DFT results

Formula  Theory  Remark  Harmonic-oscillator adsorption free energy at 10 Pa, 200 °C [eV]  Harmonic-oscillator adsorption free energy at 10 Pa, 300 °C [eV]  Harmonic-oscillator adsorption free energy at 10 Pa, 400 °C [eV]
atomic Br adsorbed on Si-terminated C49-TiSi2(021) (axes a < c < b)  optB88-vdW//rev-vdW-DF2  the same calculation in rev-vdW-DF2 missed its lab check on binding energies  -2.24  -2.03  -1.83